Computed values

[DFT-r2SCAN] Mg4Rh3Cu (I4/mmm): field gradient Vzz (Mg) = -0.39 ×10²¹ V/m², field gradient's asymmetry (Mg) = 0.31, quadrupole coupling size (Mg) = 1.86 MHz, highest NQR line (Mg) = 0.547 MHz, field gradient Vzz (Cu) = -1.05 ×10²¹ V/m², field gradient's asymmetry (Cu) = 0.00
[DFT-r2SCAN] CePu2PN5 (I4/mcm): mean Bader basin volume (Ce) = 17.3 Å³, mean Bader basin volume (Pu) = 16.1 Å³, mean Bader basin volume (P) = 3.5 Å³, mean Bader basin volume (N) = 12.7 Å³
[r2SCAN shifted to the HSE06 gap] La2Mo2O9 (P1): onset of direct absorption at 1 per μm = 4.54 eV, theoretical onset above band gap = 0.06 eV, onset of direct absorption at 10 per μm = 4.84 eV, direct absorption at 589 nm = 0.00 per μm, efficiency of an ideal solar cell 0.5 μm thick by direct absorption = 0.0 %
[DFT-r2SCAN] Cu2InSeS2 (Cc): field gradient Vzz (In) = 4.24 ×10²¹ V/m², field gradient's asymmetry (In) = 1, quadrupole coupling size (In) = 79.1 MHz, highest NQR line (In) = 12.1 MHz, field gradient Vzz (Se) = -11.3 ×10²¹ V/m², field gradient's asymmetry (Se) = 0.40
[r2SCAN+rVV10] Sr4Ge2Bi5 (P2/m): electrons per atom (filled shells, Bi 6p) = 3.8, band centre from the Fermi level (filled shells, Bi 6p) = -2.29 eV
[DFT-r2SCAN] Hf4Rh5Ir (C2/m): permittivity at 633 nm (ε1) = 4.9, permittivity at 633 nm (ε2) = 24
[DFT-r2SCAN] Sc(OH)3 (R-3): r2SCAN gap without the coupling = 5.70 eV
[r2SCAN+rVV10] Rb2MgU2S6 (C2/m): plasma frequency = 0.64 eV, rms Fermi velocity = 1.54 ×10⁵ m/s, resistivity times mean free path = 196 ×10⁻¹⁶ Ω m², lowest plasma frequency = 0.06 eV, highest plasma frequency = 1.09 eV, resistivity times mean free path along best axis = 68.2 ×10⁻¹⁶ Ω m²